Calculated properties

## amorphous GaZnO_x (Ga/Zn = 5/1), Zn atom (bonded to 5 O; 3.86 Å from the defect) at an O vacancy (charge +2; the missing O was bonded to 3 Ga; nearest metals Ga at 2.0 Å, Ga at 2.2 Å, Ga at 2.2 Å, Ga at 3.1 Å and Ga at 3.6 Å)
LAK on r²SCAN geometries results
remark: such values missed their lab check; a learned potential made the glass
QCC C_Q for Zn-67: -11.9 MHz

## hydrolysis of the Zn–Te bond in the ZnTe cluster model Zn(OH)(H<sub>2</sub>O)<sub>2</sub>-TeH by H2O in aqueous solution, microsolvated by 3 additional waters, hydrolysis in pure water
ωB97M-V/SMD//B3LYP-D4 results
remark: this method missed its lab check; the vibrations don't confirm a saddle; includes the metal's uptake of water; the metal may hold too few waters
G(TS) − ΣG(isolated reactants) for Zn–Te bond cleavage at 25 °C: 43.1 kJ mol⁻¹

## CH<sub>3</sub>CH(CH<sub>3</sub>)OH(ads) → CH<sub>3</sub>C(CH<sub>3</sub>)OH(ads) + H(ads) on Ru(0001) with 1.3 nm⁻² of preadsorbed 2,3-dimethylbutadiene, 1.59 nm² cell, dmbd: 2,3-dimethylbutadiene
r²SCAN+rVV10//rev-vdW-DF2 results
remark: the same calculation in rev-vdW-DF2 missed its lab check on clean surfaces' barriers
E<sub>a</sub> from the adsorbed reactant: 0.77 eV

## aminated monoclinic HfO<sub>2</sub>(001) with 3.8 × 10¹⁴ cm⁻² bridging NH<sub>2</sub> and 3.8 × 10¹⁴ cm⁻² bridging OH, F atom (in C5HF6O2; bonded to C; one of 6 alike) of reacted hexafluoroacetylacetone (enol) (split into C5HF6O2 (on Hf) and H (on O)), areal coverage of 0.95 per square nanometer
HSE06 ΔSCF on r²SCAN+rVV10 geometries results
remark: not checked against measurements; the surface is metastable, as it has a lower form; other products may be lower
ΔE<sub>B</sub>(F 1s) vs. F bonded to C in gas-phase Hhfac, mean of 6 alike atoms: -1.71 eV

## α-Ga<sub>2</sub>O<sub>3</sub>:Ta (R-3c) with Ta_Ga on 3.12% of Ga sites, 1.3×10²¹ cm⁻³, dopants neutral and periodically arranged, cell fixed at undoped r2SCAN, Wyckoff site symmetry 1, no SOC
r2SCAN results
remark: the same calculation in HSE06 missed its lab check; another form is close in energy, and other methods may prefer it
computed electron-induced band gap change in the pristine host (jellium model, equal carrier density): -0.018 eV
electron optical mass in the jellium-doped pure host at equal carrier density: 0.437 m0
bare free-carrier plasmon energy of the impurity-free host with the same number of added electrons in jellium: 2.02 eV

## amorphous InGaZnO4 with 6.9 OH per nm², band of the O-H stretch of weakly hydrogen-bonded OH bonded to two Zn (one mode per cell) at the reacting site after the step O-H* + O-AlCl2* → (O)2AlCl* + HCl (earlier: AlCl3 monomer binds at O-H and loses Cl as HCl), 1.2 nm² cell
PBEsol results
remark: one small patch, and a learned potential made the glass; other bonds also changed, which the equation doesn't show; the product may have lower forms
average length of the bonds undergoing the stretching vibration: 0.986 Å

## Si2 Ti1 (Fddd, No. 70), freestanding (010) thin film (t = 1.24 nm), 18-atomic-layer slab, a shortest and c longest, Si termination on both sides, each cut 0.72 Å above the next Ti plane, ordered H overlayer adsorbed on the top side at a coverage of 4.9 atoms nm⁻²
RPBE on rescaled r²SCAN geometries results
remark: not checked against measurements
surface binding energy per adsorbed H atom with respect to ½ H<sub>2</sub> (negative if favourable, not ZPE-corrected): -0.24 eV

## aqueous [WO(C4H4O6)(OH)(H2O)], distorted square pyramidal, doublet, ligand bound by 1 alcohol O and 1 carboxyl O, protonated at alcohol O and carboxyl O; ligand, in any protonation state: L-tartrate
B3LYP-D4/C-PCM with no outer waters results
harmonic wavenumber of the highest-frequency mode: 3779 cm-1

## gaseous WHCl3, name: trichlorohydridotungsten
G0W0@ωB97X-D3(BJ)//ωB97X-D3(BJ) results
remark: not checked against measurements
ionization energy of occupied level 1, counted from the highest, degenerate levels grouped: 8.5 eV
ionization energy of occupied level 2, counted from the highest, degenerate levels grouped: 12.2 eV
ionization energy of occupied level 3, counted from the highest, degenerate levels grouped: 12.3 eV
ionization energy of occupied level 4, counted from the highest, degenerate levels grouped: 12.5 eV
ionization energy of occupied level 5, counted from the highest, degenerate levels grouped: 12.7 eV
ionization energy of occupied level 6, counted from the highest, degenerate levels grouped: 12.9 eV

## C1 Ti1 (Fm-3m, No. 225), Ti-site Re, rich limits from the elemental reference phases or the onset of spontaneous vacancy formation, neglecting secondary compound phases
RPBE on r²SCAN geometries results
remark: not checked against measurements
solution energy of Re under Ti-rich conditions, relative to bulk Re: 0.51 eV
solution energy of Re under C-rich conditions, relative to bulk Re: 0.01 eV

## amorphous In-Zn oxide (In:Zn = 2:1), O atom (bonded to 3 In and 1 Zn; to 2 In and 1 Zn without the defect; 2.82 Å from the defect) at interstitial H (charge +1; as a hydroxyl; nearest metals In at 2.5 Å, In at 2.6 Å, Zn at 2.7 Å, In at 2.8 Å and Zn at 2.9 Å)
r2SCAN results
remark: such values missed their lab check; a learned potential made the glass
¹⁷O quadrupolar coupling constant C_Q: 1.68 MHz
asymmetry parameter η of the electric field gradient tensor: 0.32

## the reaction H2O* → OH* + H* on Ir(111) precovered with 1.9 hfac per nm², 1.61 nm² cell, hfac: hexafluoroacetylacetonate
rev-vdW-DF2 results
remark: this method missed its lab check on clean surfaces' barriers; the layer rearranges into a higher form than its reference, and a lower one may exist; any barrier to entering the layer is left out
TS energy vs. gas-phase reactant: 0.18 eV

## amorphous SiO<sub>2</sub> with 4.1×10¹⁴ OH/cm², reaction O-H* + O-VOCl2* → (O)2VOCl* + HCl (later ligand exchange; following O-H* + VOCl3 → O-VOCl2* + HCl; the grafted V is bonded to one O of the surface), cell cross-section 1.45 nm² parallel to the surface
HSE06-D3(BJ)//r²SCAN+rVV10 results
remark: not checked against measurements; one patch of a glass that a learned potential made
ΔE<sub>rxn</sub> (separated products): 0.70 eV
reaction energy ΔE before by-product desorption, products adsorbed: 0.42 eV
product desorption energy: 0.27 eV

## freestanding ZrO<sub>2</sub> membrane with (011) faces and 8 cation layers, derived from the polar oIII polymorph (Pca2_1), ε<sub>biaxial</sub> = -1.5%, 1 OH⁻(ads) on P+ and 1 H⁺(ads) on P− per cell of area 37 Å², polar axis ∥ [001]
r²SCAN+rVV10 results
remark: not checked against measurements; the bare film is only metastable
ΔE per surface charge pair added by H<sub>2</sub>O uptake, vs. the bare slab (negative if favorable): -3.549 eV

## hydroxylated hexagonal La2O3(0001), with 10.0 OH per nm², band of the O-H stretch of OH bonded to Hf and La (one mode per cell) at the reacting site after the step O-H* + O-HfCl3* → (O)2HfCl2* + HCl (earlier: HfCl4 binds at O-H and loses Cl as HCl), 1.2 nm² cell
PBEsol results
remark: one of several forms of this termination; the product may have lower forms
average length of the bonds undergoing the stretching vibration: 0.974 Å

## Al1 Mo3 (Pm-3n, No. 223), vacancy-mediated Ti diffusion, substituting for Mo, as a complex with a vacant Mo site
RPBE on r²SCAN geometries results
remark: the same calculation in r2SCAN missed its lab check; an upper bound
extrinsic diffusion activation energy (fixed vacancy concentration): 3.19 eV